Calculated properties

We ran r²SCAN on La2YPt [Pnma] and found that its plasma energy ħω_p is 1.87 eV, its rms Fermi velocity ⟨v_F²⟩^(1/2) is 1.98 ×10⁵ m/s, its ρ_0λ product is 30.1 ×10⁻¹⁶ Ω m², its ω_p,min is 1.81 eV, its maximum Drude plasma frequency is 1.92 eV and its product of bulk resistivity and mean free path (ρ_0λ) along the optimal axis is 28.0 ×10⁻¹⁶ Ω m².

When Sr2Pt6AlP [R-3m] is calculated with r²SCAN, the average Bader charge of Sr is 1.49 e, the average Bader charge of Pt is -0.87 e, the average Bader charge of Al is 2.13 e and the average Bader charge of P is 0.09 e.

We ran r²SCAN on TaFe4 [I4/m] and found that its plasma energy ħω_p is 4.73 eV, its rms Fermi velocity ⟨v_F²⟩^(1/2) is 4.38 ×10⁵ m/s, its ρ_0λ product is 10.4 ×10⁻¹⁶ Ω m², its ω_p,min is 4.73 eV, its maximum Drude plasma frequency is 4.74 eV and its product of bulk resistivity and mean free path (ρ_0λ) along the optimal axis is 9.82 ×10⁻¹⁶ Ω m².

We ran r²SCAN on Na2AcTcN4 [Pmn21] and found that its average Bader charge of Na is 0.85 e, its average Bader charge of Ac is 2.10 e, its average Bader charge of Tc is 1.95 e and its average Bader charge of N is -1.44 e.